First-principles data

[r²SCAN with HSE06 band edges] Rb₂Li₂SiO₄ in No. 2, oxygen self-interstitial, at the allowed chemical potentials that minimize its formation energy: E_form (EF at midgap) = 2.11 eV